First-principles data

| compound | symmetry | system | functional | remark | result |
|---|---|---|---|---|---|
| AsDy2FeO7 | Imma | - | r2SCAN+U | - | ρ 7.54 g cm⁻³; decomposition energy ΔE_d (compound minus competing phases) 63 meV atom⁻¹ |
| La4O4Sb3 | I4/mmm | (105) face | r2SCAN+rVV10 | - | work function 3.68 eV |
| LaPt5 | P6/mmm | (10-10) face | r2SCAN | - | work function 3.25 eV |
| Cu7Y2 | R-3m | - | r2SCAN | - | root-mean-square band velocity at E_F 3.75 10⁵ m/s; ω_p,a 3.48 eV; intraband plasma frequency for b-axis polarisation 3.48 eV; c-axis plasma energy ħω_p 4.51 eV |
| Ba16CrGe16Si15 | R3 | - | r2SCAN | the magnetic order is undecided | maximum local magnetic moment 3.60 Bohr magnetons; μ_0M_s 0.04 T; unsigned degree of spin polarisation at E_F 68 %; energy change from FM to the most stable non-FM ordering 4 meV per magnetic atom |
| CuHgIS | Pna21 | - | r2SCAN | - | net magnetic moment μ 0.00 μ_B/atom |
| BiF48Ga7Rh8 | R-3 | - | r2SCAN0 | - | net magnetic moment μ 0.00 μ_B/atom |
| Al5Mn2 | P63/mmc | - | r2SCAN | - | root-mean-square band velocity at E_F 2.80 10⁵ m/s; ω_p,a 1.92 eV; intraband plasma frequency for b-axis polarisation 1.92 eV; c-axis plasma energy ħω_p 2.05 eV |